Computed values

crystal & symmetry & system & theory & remark & log₁₀ solubility of N (N/host atomic ratio) at 100 °C & log₁₀ solubility of N (N/host atomic ratio) at 400 °C & log₁₀ solubility of N (N/host atomic ratio) at 800 °C \\
\hline
Ni2Al3 & P-3m1 & interstitial N, under 1 bar of N2, if no compound forms & PBEsol on rescaled r²SCAN geometries & not checked against measurements; the lowest interstitial has a host atom off its site, which may take a high barrier to reach; in the undisturbed crystal it would dissolve less, bind to vacancies more strongly and perhaps move faster & -11.5 & -8.0 & -6.4 \\
dimolybdenum carbide & Pbcn & nitrogen interstitial (N_i), N takes a site of C and pushes that atom out, under 1 bar each of NH3 and H2, if no compound forms & r²SCAN+rVV10 on rescaled r²SCAN geometries & not checked against measurements; the lowest interstitial has a host atom off its site, which may take a high barrier to reach; in the undisturbed crystal it would dissolve less, bind to vacancies more strongly and perhaps move faster & -14.5 & -7.5 & -4.0 \\
osmium & P63/mmc & N trapped at a vacancy, vacancies in equilibrium, under 1 bar each of NH3 and H2, if no compound forms & PBEsol on rescaled r²SCAN geometries & not checked against measurements & -69.0 & -37.5 & -22.8 \\